Calculated properties

AuAg2 (space group Immm); DFT-PBEsol; mean atomic volume 16.7 Å³/atom
tetragonal Zr₂N₂O (space group I4/mmm); DFT-r2SCAN; mean atomic volume 17.8 Å³/atom
hexagonal Hf₆Si₂P (space group P6̄2m); DFT-r2SCAN; mean atomic volume 18.4 Å³/atom
trigonal Rh₂Al₃ (space group P3̄m1); DFT-r2SCAN; mean atomic volume 15.3 Å³/atom
Cd4ZrTiO8 (space group P2221); DFT-PBEsol; mean atomic volume 13.6 Å³/atom
hexagonal Ca₆NiAs₂ (space group P6̄2m); PET-OMat-S (machine-learned potential); mean atomic volume 26.8 Å³/atom
rhombohedral Co₄Cu (space group R3̄m); DFT-r2SCAN; mean atomic volume 10.9 Å³/atom
tetragonal CaRuAsF (space group P4/nmm); DFT-PBEsol; mean atomic volume 16.2 Å³/atom